Q: What does HSE06 hybrid DFT give for InAl3Sb2As2 (space group P1)?
A: The average nearest-neighbor distance around As (CN = 4) is 2.548 angstrom.

Task: estimate the HISS result for a (10-10)-oriented slab of Y$_{3}$Sb$_{2}$Te (~11 Å slab cut parallel to {211} of the cubic parent structure, with Sc occupying the outermost Y sites).
Answer: E$_{vac}$ − E$_{F}$ 3.76 eV

Task: estimate the HSE06 hybrid DFT result for lithium incorporated on the copper sublattice in AuCuF$_{5}$ (space group C2/c) (1-in-4 replacement) (remark: doubtful).
Answer: calculated widest gap in the density of states around E$_{F}$ 2.922 eV

Task: estimate the optB88-vdW result for ZnRu$_{2}$W (space group P4/mmm).
Answer: density of states within about 0.2 eV of the Fermi energy 0.541 states/eV per atom and average Fermi velocity 3.818 10⁵ m/s

Q: What does r2SCAN meta-GGA give for a neutral tungsten vacancy in W$_{2}$N (space group P6$_{3}$/mmc) (24-atom supercell, W-rich conditions)?
A: The defect formation enthalpy ΔH$_{f}$ is 2.18 eV.

Task: estimate the r2SCAN meta-GGA result for the (11-20) surface of TiW6 (space group R-3) (17.6 Å film).
Answer: surface formation energy 3.73 J m⁻²

Q: What does DFT-LDA give for a neutral nitrogen antisite on the silver site in AgCN$_{4}$H$_{4}$ (space group P-1) (40-atom simulation cell) (remark: doubtful: differences from other cells or methods may come from unequal k-meshes, smearings or other settings)?
A: The largest on-site spin moment is 0.848 μB.

Task: estimate the PET-OMAD-S (machine-learned potential) result for the (100) surface plane of Sn$_{2}$GaMgBa (space group I-4m2) (4.7 Å slab).
Answer: surface formation energy 0.54 J m⁻²

Task: estimate the r2SCAN+rVV10 result for the (100) surface plane of CdZn$_{2}$Te$_{3}$ (space group Cmc2$_{1}$) (19.7 Å slab).
Answer: calculated minimum direct energy gap 1.964 eV

Q: What does HSE06 hybrid DFT give for Ti substituting for Sc (next to 3 As, 1 Ge and 2 Se) in Sc4GeAs2Se (space group P2/m) (12.5% Ti)?
A: The density of states within about 0.4 eV of the Fermi energy is 0.219 states/eV per atom.

Q: What does r2SCAN meta-GGA give for a neutral O interstitial in Hg2Zn3Se2Te3 (space group Cm) (30-atom cell)?
A: The calculated widest gap in the density of states around E$_{F}$ is 0.335 eV and the calculated HOMO-LUMO energy gap ΔE$_{HL}$ is 0.335 eV.

Q: What does r2SCAN meta-GGA give for the (001) surface plane of Ag$_{3}$Au$_{2}$ (space group C2/m) (13.6 Å slab)?
A: The surface formation energy is 1.08 J m⁻².